DFT results

PbCdSSe (P3m1), Bi substituting for Cd, 1 in 9
functional: LDA
remark: doubtful
net spin magnetic moment per cell: 0.001 Bohr magnetons
largest atomic spin magnetic moment: 0.000 Bohr magnetons

K2GeAs2 (#72), V_As (q = 0), calculated in a cell of 30 atoms
functional: r2SCAN
net spin magnetic moment per cell: 1 Bohr magnetons
largest atomic spin magnetic moment: 0.127 Bohr magnetons

Sr2TiGeO6 (Fm-3m), P substituting for O, 1 in 24
functional: PBEsol
net spin magnetic moment per cell: 1 Bohr magnetons
largest atomic spin magnetic moment: 0.250 Bohr magnetons

InAlN2 (#160), C_N (next to 1 Al and 3 In), substitution level 1/14
functional: r2SCAN
remark: doubtful
net spin magnetic moment per cell: 1 Bohr magnetons

HfZrO4 (#115), V_Zr (q = 0), calculated in a cell of 24 atoms
functional: SCAN
net spin magnetic moment per cell: 4 Bohr magnetons
largest atomic spin magnetic moment: 0.665 Bohr magnetons

CdHgZnSe3 (#44), V_Hg (q = 0), calculated in a cell of 30 atoms
functional: HSE06
remark: doubtful
net spin magnetic moment per cell: 2 Bohr magnetons

MgLu2S4 (#141), Ag_Mg, substitution level 1/4
functional: PBE0
remark: doubtful
net spin magnetic moment per cell: 0.000 Bohr magnetons
largest atomic spin magnetic moment: 0.000 Bohr magnetons

InAlP2 (#156), Si_P (next to 1 Al and 3 In), substitution level 1/18
functional: PBEsol
remark: doubtful
net spin magnetic moment per cell: 0.482 Bohr magnetons
largest atomic spin magnetic moment: 0.059 Bohr magnetons